DFT results

[PET-MAD-S 1.6 (machine-learned potential)] trigonal AuAgSn₂ (P-3m1, No. 164): formation enthalpy = -0.04 eV/atom